trigonal Ga5Al3TeSe7 (space group P3m1); SCAN; hole mass (harmonic mean over directions) 0.267 m_e
Hf2MnNi3 (space group R-3m); r2SCAN; volume 14.0 Å³/atom
orthorhombic TaTiIr10 (space group Pmmm); PBEsol; formation energy -0.44 eV/atom
orthorhombic GeBi2S2Te2 (space group Imm2), at 4 GPa; PBEsol; volume 26.6 Å³/atom
orthorhombic ErLuNi2Ga4 (space group Amm2); HSE06; density of states within about 0.2 eV of the Fermi level 0.311 states/eV per atom; spin polarisation near the Fermi level -7.16 %; largest spin moment on one atom 3.039 μB
orthorhombic SnPb3 (space group Pmmn), on the lattice of GePb3; r2SCAN; density of states within about 0.2 eV of the Fermi level 0.173 states/eV per atom
rhombohedral CoPtGeSi3 (space group R3m); MACE-MPA-0 (machine-learned potential); elastic constant C44 44.01 GPa; Poisson's ratio (Hill average) 0.377; longitudinal speed of sound in a polycrystal 5.309 km/s; transverse speed of sound in a polycrystal 2.356 km/s; elastic Debye temperature 319.8 K
cubic Fe3Zn (space group Fm-3m); r2SCAN (remark: without LO-TO splitting); highest zone-center phonon frequency 283 cm-1